First-principles data

clean (0001) facet of Ru, octylphosphonic acid adsorbed, at a gas pressure of 10 Pa, in a 1.57 nm² simulation cell
functional: transition-state theory on r2SCAN+rVV10
remark: crowded by its periodic images
common logarithm of the fraction of sites occupied by the intact molecule at equilibrium at 250 °C, disregarding reactions: 0.0

clean (110) facet of W, tetrakis(dimethylamido)hafnium adsorbed on a full inhibitor layer of hexafluoroacetylacetone (enol) (bound by Hhfac → C5HO2F6* + ½ H2; 2.0 per nm²), at a gas pressure of 10 Pa, in a 1.48 nm² simulation cell
functional: transition-state theory on r2SCAN+rVV10
remark: not checked against measurements; with estimated vibrations
common logarithm of the fraction of sites occupied by the intact molecule at equilibrium at 250 °C, disregarding reactions: -5.7

Cu2O(100) with 5.6 bridging OH per nm² (a model of copper's native oxide), carrying the product of Ru(EtCp)2 → C14H17Ru* + H* (by C-H scission, and then H2O leaves to the gas, taking the surface's OH with it), H2 adsorbed, at a gas pressure of 10 Pa, in a 1.43 nm² simulation cell
functional: transition-state theory on optB88-vdW//r2SCAN+rVV10
remark: not checked against measurements; the precursor's own reaction is doubtful; the reference surface relaxed to a lower form
common logarithm of the fraction of sites occupied by the intact molecule at equilibrium at 250 °C, disregarding reactions: -7.6

bare TiN(100), (2,4-dimethylpentadienyl)(ethylcyclopentadienyl)ruthenium adsorbed on a full inhibitor layer of trimethoxy(propyl)silane (bound by Si(nPr)(OMe)3 → SiC5H13O2* + CH3O*; 1.7 per nm²), less one molecule per cell,, 1.78 nm² cell, gas at 10 Pa
functional: transition-state theory on r2SCAN+rVV10
remark: not checked against measurements; its electronic state is in doubt; with estimated vibrations
common logarithm of the fraction of sites occupied by the intact molecule at equilibrium at 250 °C, disregarding reactions: -5.5